Simulation summary

According to LAK on r2SCAN geometries, an H atom (neighbours Zn at 1.79 Å (which has 4 O), Zn at 1.82 Å (4 O); nearest O at 2.42 and 2.57 Å) with the most spin in its sphere at interstitial H (charge 0; as H on metal; nearest metals Zn at 1.8 Å, Zn at 1.8 Å, Zn at 3.4 Å, Zn at 3.4 Å and Ga at 3.5 Å) in low-density a-InGaZnO4 (ρ = 5.53 g/cm³) (remark: a learned potential made the glass; this form is never the stable one in HSE06) has a l = 0 component of the spin population in the atom's PAW augmentation sphere of 0.233 electrons.